Computed values

rev-vdW-DF2 on r2SCAN+rVV10 geometries predicts that single Ru atom on freestanding 1H-WS₂ monolayer with two adjacent S vacancies in the top S layer (remark: not checked against measurements; assumes that the spin changes freely) has a through-layer migration barrier for an atom landing on the upper face, relative to its landing site of 3.25 eV and an activation energy for passing through the sheet from below, starting from the landing site of 1.04 eV.
RPBE on r2SCAN+rVV10 geometries gives Pt adatom on free-standing graphene with a divacancy having 4 edge C atoms substituted by O (remark: not checked against measurements) a ΔE‡ for passage through the sheet, relative to the landing site of 2.34 eV.
r2SCAN+rVV10 gives one Pb atom on a perfect, vacancy-free 1H-MoS₂ ML sheet (freestanding) (remark: not checked against measurements; assumes that the spin changes freely) a ΔE‡ for passage through the sheet, relative to the landing site of 7.11 eV.
rev-vdW-DF2 on r2SCAN+rVV10 geometries gives a lone Hf atom on free-standing graphene with a triangular tetravacancy (central C and its three neighbours missing) singly H-terminated at its 6 rim sites (remark: not checked against measurements; assumes that the spin changes freely; leaving the opening costs more) a ΔE‡ for passage through the sheet, relative to the landing site of 0.13 eV.
HSE06+rVV10 on r2SCAN+rVV10 geometries gives one Ni atom on free-standing graphene with a single C vacancy (remark: not checked against measurements; leaving the opening costs more) a ΔE‡ for passage through the sheet, relative to the landing site of 2.18 eV.
r2SCAN+rVV10 gives single Re atom on freestanding pristine monolayer 1T-PtSe₂ (remark: not checked against measurements; may not be converged; a trap on the path costs more to leave) a ΔE‡ for passage through the sheet, relative to the landing site of 0.01 eV.
rev-vdW-DF2 on r2SCAN+rVV10 geometries gives one Cd atom on free-standing graphene with a divacancy (remark: not checked against measurements; a trap on the path costs more to leave) a ΔE‡ for passage through the sheet, relative to the landing site of 1.34 eV.
RPBE on r2SCAN+rVV10 geometries gives one Ga atom on a perfect, vacancy-free 1H-MoS₂ ML sheet (freestanding) (remark: not checked against measurements) a ΔE‡ for passage through the sheet, relative to the landing site of 5.40 eV.
r2SCAN+rVV10 gives ruthenium adatom on freestanding polycrystalline-type graphene with a 21.8° tilt grain boundary of pentagon-heptagon (5-7) dislocations (remark: not checked against measurements) a ΔE‡ for passage through the sheet, relative to the landing site of 4.81 eV.
r2SCAN+rVV10 predicts that one Ir atom on a perfect, vacancy-free 1H-MoS₂ ML sheet (freestanding) (remark: not checked against measurements) has a ΔE‡ for passage through the sheet, relative to the landing site of 3.20 eV.
r2SCAN+rVV10 predicts that single Cr atom on free-standing monolayer 1H-MoS₂ with a V_MoS3 vacancy complex (one Mo and three neighbouring S, cut from the upper face) (remark: not checked against measurements; leaving the opening costs more) has a through-layer migration barrier for an atom landing on the upper face, relative to its landing site of 0.19 eV and an activation energy for passing through the sheet from below, starting from the landing site of 0.08 eV.
rev-vdW-DF2 on r2SCAN+rVV10 geometries predicts that single Ca atom on freestanding pristine monolayer 1T-HfSe₂ (remark: not checked against measurements; may not be converged) has a ΔE‡ for passage through the sheet, relative to the landing site of 3.95 eV.
rev-vdW-DF2 gives one tin atom on an unsupported 1H-phase TaS₂ monolayer with one sulfur vacancy on the upper side (remark: not checked against measurements) a through-layer migration barrier for an atom landing on the upper face, relative to its landing site of 4.66 eV and an activation energy for passing through the sheet from below, starting from the landing site of 4.31 eV.
RPBE on r2SCAN+rVV10 geometries gives single Ni atom on suspended single-layer 1T-ZrS₂ with one V_S in the top face (remark: not checked against measurements) a through-layer migration barrier for an atom landing on the upper face, relative to its landing site of 1.51 eV and an activation energy for passing through the sheet from below, starting from the landing site of 2.18 eV.
RPBE on r2SCAN+rVV10 geometries gives palladium adatom on freestanding polycrystalline-type graphene with a 21.8° tilt grain boundary of pentagon-heptagon (5-7) dislocations (remark: not checked against measurements; assumes that the spin changes freely) a ΔE‡ for passage through the sheet, relative to the landing site of 6.21 eV.
rev-vdW-DF2 on r2SCAN+rVV10 geometries predicts that Cr (single atom) / pristine free-standing graphene (remark: not checked against measurements; assumes that the spin changes freely) has a ΔE‡ for passage through the sheet, relative to the landing site of 7.14 eV.
HSE06+rVV10 on r2SCAN+rVV10 geometries predicts that one Cs atom on free-standing monolayer 1H-MoS2 with two neighbouring empty S columns (remark: not checked against measurements) has a ΔE‡ for passage through the sheet, relative to the landing site of 4.83 eV.
HSE06+rVV10 on r2SCAN+rVV10 geometries gives a single Cd adatom on free-standing monolayer h-BN containing a B monovacancy with its 3 edge atoms substituted by O (remark: not checked against measurements) a ΔE‡ for passage through the sheet, relative to the landing site of 4.71 eV.
RPBE on r2SCAN+rVV10 geometries gives one Pb atom on free-standing graphene with a six-atom hole (one ring) (remark: not checked against measurements; assumes that the spin changes freely; leaving the opening costs more) a ΔE‡ for passage through the sheet, relative to the landing site of 0.01 eV.
r2SCAN+rVV10 on rev-vdW-DF2 geometries predicts that one Bi atom on a perfect, vacancy-free 1H-TaS₂ ML sheet (freestanding) (remark: not checked against measurements; noisy, as this method makes the sheet falsely magnetic) has a ΔE‡ for passage through the sheet, relative to the landing site of 5.94 eV.
rev-vdW-DF2 on r2SCAN+rVV10 geometries predicts that one Cd atom on free-standing pristine monolayer InSe (remark: not checked against measurements) has a ΔE‡ for passage through the sheet, relative to the landing site of 1.70 eV.
RPBE on r2SCAN+rVV10 geometries gives one Ti atom on substrate-free monolayer 1H-WS₂ with an isolated O_S point defect in the top S sublayer (remark: not checked against measurements; assumes that the spin changes freely) a through-layer migration barrier for an atom landing on the upper face, relative to its landing site of 3.55 eV and an activation energy for passing through the sheet from below, starting from the landing site of 2.79 eV.
RPBE on r2SCAN+rVV10 geometries predicts that one Na atom on free-standing monolayer 1H-WSe2 with two neighbouring empty Se columns (remark: not checked against measurements; leaving the opening costs more) has a ΔE‡ for passage through the sheet, relative to the landing site of 1.74 eV.
RPBE on rev-vdW-DF2 geometries predicts that one Pt atom on a perfect, vacancy-free 1H-NbS₂ ML sheet (freestanding) (remark: not checked against measurements) has a ΔE‡ for passage through the sheet, relative to the landing site of 2.22 eV and a through-sheet diffusion barrier from the deepest site of 2.16 eV.
r2SCAN+rVV10 gives single zinc atom on free-standing graphene with a triple vacancy (remark: not checked against measurements; the atom falls into the opening, which then holds it; leaving the opening costs more) a ΔE‡ for passage through the sheet, relative to the landing site of 0.00 eV.
RPBE on r2SCAN+rVV10 geometries predicts that one Ti atom on free-standing pristine monolayer 1H-MoS₂, at 6% biaxial tension (remark: not checked against measurements; may not be converged; a trap on the path costs more to leave; the highest hop lies on one face, not in the crossing) has a ΔE‡ for passage through the sheet, relative to the landing site of 0.51 eV.
r2SCAN+rVV10 gives single Li atom on freestanding pristine monolayer 1T-PtS₂ (remark: not checked against measurements) a ΔE‡ for passage through the sheet, relative to the landing site of 2.67 eV.
RPBE on r2SCAN+rVV10 geometries gives one Co atom adsorbed on 6% biaxially tensile-strained free-standing pristine monolayer h-BN (remark: not checked against measurements; assumes that the spin changes freely) a ΔE‡ for passage through the sheet, relative to the landing site of 2.33 eV.
r2SCAN+rVV10 predicts that single W atom on freestanding h-BN monolayer with a 21.8° tilt grain boundary of pentagon-heptagon (5-7) pairs containing N-N bonds (remark: not checked against measurements; a trap on the path costs more to leave; from below, a trap on the path costs more to leave; the highest hop lies on one face, not in the crossing; assumes that the spin changes freely) has a through-layer migration barrier for an atom landing on the upper face, relative to its landing site of 0.76 eV and an activation energy for passing through the sheet from below, starting from the landing site of 0.76 eV.
RPBE on r2SCAN+rVV10 geometries predicts that lone V adatom on a suspended h-BN sheet, one layer thick, with a tetravacancy of one N and its three neighbours, its 6 edge atoms replaced by O (remark: not checked against measurements; assumes that the spin changes freely) has a ΔE‡ for passage through the sheet, relative to the landing site of 0.29 eV.
HSE06+rVV10 on r2SCAN+rVV10 geometries predicts that Sn adatom on free-standing graphene with a divacancy having 4 edge C atoms substituted by O (remark: not checked against measurements) has a ΔE‡ for passage through the sheet, relative to the landing site of 1.92 eV.
r2SCAN+rVV10 predicts that single In atom on freestanding h-BN monolayer with a 21.8° tilt grain boundary of pentagon-heptagon (5-7) pairs containing B-B bonds (remark: not checked against measurements) has a through-layer migration barrier for an atom landing on the upper face, relative to its landing site of 6.92 eV and an activation energy for passing through the sheet from below, starting from the landing site of 6.81 eV.